{"compound": "(0001) IrAl3 surface", "space_group": "P6_3/mmc, no. 194", "system": "Na3As-type structure, 15.5 Å slab, relaxed in the 1×1 cell, cut between atomic planes 1.24 Å apart, with Al outermost on both sides", "method": "DFT (r2SCAN)", "remark": "r2SCAN probably overstates the clean faces' magnetism; may depend on the slab's thickness", "vacuum work function [eV]": 3.86}